Simulation summary

compound & experiment & theory & mass density [g/cc] & energy above the lowest-energy combination of other phases [meV per atom] & cohesive energy of the solid [eV/atom] \\
\hline
hydroxylherderite (CaBe(PO4)(OH)) & density 2.94 g/cm³ (hydroxyl-herderite, calculated from unit cell, X-ray cell) & DFT-r2SCAN & 2.97 & -13 & 5.58 \\